DFT results

According to HSE06-D3(BJ)//r2SCAN+rVV10 with a ωB97M-V cluster correction, the etch step (*Si)SiBr3 + Br(g) → *Si• + SiBr4(g) (Br• breaking the last Si-Si back bond) on Si(111), with one H on each top Si atom (1.15 nm² cell) (remark: not checked against measurements; without the halogen atom's spin-orbit coupling) has an energy of adsorption before the reaction step (negative if bound) of -0.19 eV and an E_rxn, isolated reactants to isolated products of -0.55 eV.

According to ωB97M-V//r2SCAN+rVV10, the reaction O-H* + BBr3 → O-BBr2* + HBr (first ligand exchange) on α-cristobalite SiO2(101) with 4.9 single silanols per nm² (1.63 nm² cell) (remark: not checked against measurements) has an energy of adsorption before reaction, with negative values for bound states of -0.86 eV, an energy of reaction between isolated reactants and isolated products of -0.80 eV, an energy of the separated products relative to the separated reactants, at the best site found of -0.87 eV, a product-complex energy relative to the separated reactants (products adsorbed, not yet desorbed) of -1.19 eV and an E_des (product) of 0.39 eV.